When Ca2PtInGaAs3 in P3m1, no. 156 is calculated with r²SCAN with spin-orbit coupling, the r2SCAN average energy separation of spin-split bands at the Fermi level is 21 meV.
We ran r²SCAN with spin-orbit coupling on platinum indium arsenide (Pt3InAs) in P-6m2, no. 187 and found that its r2SCAN average energy separation of spin-split bands at the Fermi level is 116 meV.